{"compound": "amorphous InGaZnO4 surface with OH at an areal density of 6.9 nm⁻²", "system": "In atom (bonded to 3 C, and to O of the surface) of intact adsorbed InEt3, areal coverage of 0.86 per square nanometer", "method": "r²SCAN+rVV10", "remark": "one small patch, and a learned potential made the glass; the surface is metastable, as it has a lower form", "shortest In–C bond length [Å]": 2.20, "maximum bond distance r_max(In–C) [Å]": 2.21, "bond length between adsorbate In and surface O [Å]": 2.29, "perpendicular height above the outermost heavy atom of the adsorbate-free substrate [Å]": 1.9}
{"compound": "beta-Si3N4", "system": "point defect N_Si, charge +2, spin 1/2, about Cs symmetry, nucleus: Si with 4 N at 1.73 to 1.76 Å, 3.34 Å from the atom with the most spin, mean of 2 alike", "method": "DD-PBE0 on HSE06 geometries", "net unpaired spin inside the atomic Voronoi polyhedron [electrons]": 0.000}
{"compound": "gas-phase reaction between Zn(C2H5)2 and atomic H yielding Zn(C2H4)(C2H5) and H2 by abstraction", "method": "ωB97M-V//ωB97X-D3(BJ)", "ΔH_rxn at 298 K [kJ mol⁻¹]": -42.3, "ΔG_r at 1 bar and 100 °C [kJ mol⁻¹]": -49.4, "ΔG_r at 1 bar and 200 °C [kJ mol⁻¹]": -51.6, "ΔG_r at 1 bar and 300 °C [kJ mol⁻¹]": -54.0, "ΔG_r at 1 bar and 400 °C [kJ mol⁻¹]": -56.5}
{"compound": "ferroelectric orthorhombic HfO2", "system": "point defect v_O, on O bonded to 4 Hf at 2.18 Å on average, magnetization 0 μB per cell at charge 0 and 1 μB per cell at charge -1", "method": "HSE06 hybrid DFT", "mass-weighted displacement ΔQ between charge states 0 and -1 [amu^½ Å]": 2.61, "maximum displacement of any atom between the q = 0 and q = -1 geometries [Å]": 0.15}